DFT results

Calculations on the homogeneous gas reaction in which PtCl2(CO)2 oxidatively adds HBr to afford PtHBrCl2(CO)2 with ωB97X-D3(BJ) yield a q_Hirshfeld(Pt) in the first reactant of 0.33 e, a length of the bromine–hydrogen bond that reacts in the second reactant of 1.42 Å, a MBO of the reacting Br–H bond in reactant 2 of 0.99 and a net atomic charge of Br in the second reactant from Hirshfeld analysis of -0.10 e.